Simulation summary

DFT-r2SCAN run on BaGa2GeS6 (P3, no. 143), neutral S vacancy finished: change of the net moment by a vacancy = 0.00 μB
DFT-r2SCAN run on Fe5Ir3 (Cmmm, no. 65), neutral Ir vacancy finished: change of the net moment by a vacancy = -1.41 μB
DFT-r2SCAN run on β-MoGe2, neutral Mo vacancy finished: change of the net moment by a vacancy = 0.00 μB
DFT-r2SCAN run on Zn2GaO2N (Cmc21), neutral Zn vacancy finished: change of the net moment by a vacancy = 1.52 μB